Pt2AuAl [P4/mmm, No. 123], at the lattice parameters of Pt2CuAl by HSE06 hybrid DFT → computed band gap 0.00 eV
BaTeSe2 [P4mm, No. 99], biaxial ε∥ = +1%, (001) plane by HSE06 hybrid DFT → computed band gap 0.00 eV
Ta2W4Nb [R-3m, No. 166] by HSE12s → computed band gap 0.00 eV
MgBi2O6 [P42/mnm] by r2SCAN+rVV10 (remark: doubtful: the gap is so narrow that the bands may be crossed or inverted) → computed band gap 0.02 eV; vs measured: band gap 1.8 eV (approximate, n-type conducting)
MoPt2-type VNi2, biaxial ε∥ = -1.6%, (010) plane by HSE06 hybrid DFT → computed band gap 0.00 eV
Zr2N [P-3m1, No. 164] by TM → computed band gap 0.00 eV
TiV2Au [F-43m, No. 216], at the lattice parameters of TiV2Ir by GGA-PBEsol → computed band gap 0.00 eV
ScGaAl2N4 [Cmmm], +1.5% uniaxial strain along [100] by DFT-LDA → computed band gap 1.99 eV
Ti3InN2 [P63/mmc, No. 194] by AM05 → computed band gap 0.00 eV
3R-WS2 [R3m], -1.6% uniaxial strain along [1-100] by DD-RSH-CAM → computed band gap 1.76 eV; vs measured: unstrained WS2 (3R, R3m): optical gap 2.07 eV
CoPd3Si8 [Cmmm, No. 65], at the lattice parameters of CoNi3Si8 by HSE06 hybrid DFT → computed band gap 0.00 eV
ordered Ge0.25Si0.75 [R-3, No. 148] by LAK → computed band gap 0.00 eV
MnNbAl [P63/mmc, No. 194] by HSE06 hybrid DFT → computed band gap 0.00 eV
Ca3S2Se [Immm] by r2SCAN-L → computed band gap 2.47 eV
CoNiCuAl2 [P3m1, No. 156], shear strain of +1.5% between the [0001] and [1-100] directions by HISS → computed band gap 0.00 eV
TiRh3 [R-3m, No. 166] by HSE06 hybrid DFT → computed band gap 0.00 eV; vs measured: TiRh3 (Pm-3m): band gap 0 eV (a metal, no gap)
cinnabar-type mercury(II) oxide by LDA (VWN) → computed band gap 1.44 eV; vs measured: HgO (montroydite, Pnma): band gap 1.9 eV
Mg2HfO4 [C2/m, No. 12] by r2SCAN50 → computed band gap 8.75 eV
In2Al5As4P3 [R3m, No. 160], biaxial ε∥ = +1%, (0001) plane by r2SCAN+D4 → computed band gap 1.39 eV
LaHfP2 [R-3m, No. 166] by GGA-PBEsol → computed band gap 0.00 eV
BaSnS3 [C2/m] by GGA-PBEsol → computed band gap 0.57 eV
Lu2Pd2PBiO2 [P4mm, No. 99] by mBEEF → computed band gap 0.00 eV
SrAgAs [P63/mmc] by TM → computed band gap 0.00 eV
KCaIrH6 [F-43m] by r2SCAN meta-GGA → computed band gap 3.61 eV